Calculated properties

[CCSD(T)//ωB97X-D3(BJ)] the gas-phase dissociation NClBr2 → NBr2 + Cl (remark: not checked against measurements): BDE at 0 K = 1.59 eV
[B2GP-PLYP-D3(BJ)//ωB97X-D3(BJ)] gas-phase DEA channel SbH2(NCO) + e⁻ → SbH2 + NCO⁻ (remark: not checked against measurements): thermodynamic threshold energy at 0 K = -0.31 eV
[r2SCAN+rVV10] otherwise clean Si(001)-(2×1) with one subsurface Ge atom directly below the reaction site, reaction SiH2Cl* → SiH2* + Cl* (decomposition of an adsorbed fragment; the group's Cl moves to a surface Si atom that is three or more bonds from its site, and its Si atom bonds to a surface Si atom that is two bonds from its site) at the two atoms of one dimer (Si-SiH2Cl and Si-Cl), 2.36 nm² simulation cell (remark: not checked against measurements): ΔE to the best-site product found = -0.90 eV
[HSE06 on r2SCAN geometries] amorphous In-Ga oxide (In:Ga = 3:1), In atom (bonded to 6 O; 3.92 Å from the defect) at an O vacancy holding one H (charge +1; as H on metal; the missing O was bonded to 1 In and 2 Ga; nearest metals Ga at 1.8 Å, Ga at 2.2 Å, In at 2.3 Å, In at 3.2 Å and Ga at 3.2 Å) (remark: such values missed their lab check, which had only other elements; a learned potential made the glass; the sign means little, as η is near 1): ¹¹⁵In NQCC (C_Q) = -188 MHz
[ωB97M-V without VV10//ωB97X-D3(BJ)] gaseous Ru(CO)2, name: dicarbonylruthenium (remark: not checked against measurements): mean static electronic polarizability ⟨α⟩ = 10.3 Å^3
[r2SCAN-D4//rev-vdW-DF2] solid Rh(C5Me5)(cod), molecular crystal, space group P21/c, Z = 4 in the primitive cell, hypothetical structure based on the Co analogue (remark: the same calculation in rev-vdW-DF2 missed its lab check on differences between like compounds; melting and decomposition are ignored; this method overstates metal-organics' vapor pressures, on average over tenfold; a very soft mode may overstate the entropy and pressure): log10 of the 25 °C saturation vapor pressure in Pa = -0.5, log10 of the 75 °C saturation vapor pressure in Pa = 1.9, log10 of the 125 °C saturation vapor pressure in Pa = 3.7, log10 of the 175 °C saturation vapor pressure in Pa = 5.1, sublimation temperature T_sub at a vapour pressure of 1 mmHg = 353 K
[HSE] alpha-Si3N4, B at an interstitial site: distance between B and its nearest neighbor N in the +3 charge state = 1.52 Å, distance between B and its nearest neighbor N in the +2 charge state = 1.61 Å, distance between B and its nearest neighbor N in the -1 charge state = 1.48 Å, distance between B and its nearest neighbor N in the -3 charge state = 1.57 Å
[HSE] HfGa2 (I4_1/amd), structure optimized with r2SCAN: areal ballistic conductance for transport normal to the (001) plane = 0.298 ×10¹⁵ S/m², areal ballistic conductance for transport normal to the (100) plane = 0.444 ×10¹⁵ S/m², areal ballistic conductance for transport normal to the (110) plane = 0.456 ×10¹⁵ S/m², areal ballistic conductance for transport normal to the (101) plane = 0.440 ×10¹⁵ S/m², areal ballistic conductance for transport normal to the (111) plane = 0.455 ×10¹⁵ S/m²